Task: estimate the SOGGA result for RbKNaCuF₆ [F-43m].
Answer: net magnetic moment 0.2 μB/atom

Task: estimate the r²SCAN result for MnRhCoSi [F-43m] (-2% biaxial strain in the (001) plane).
Answer: net magnetic moment 1.3 μB/atom

Task: estimate the PBEsol result for Cu₂NiSnO₄ [P2/m] (spins up-down-up-down).
Answer: net magnetic moment 0.0 μB/atom

Task: estimate the rev-vdW-DF2 result for MoTiSSe₃ [Pm] (on the lattice of HfTiSSe3).
Answer: net magnetic moment 0.1 μB/atom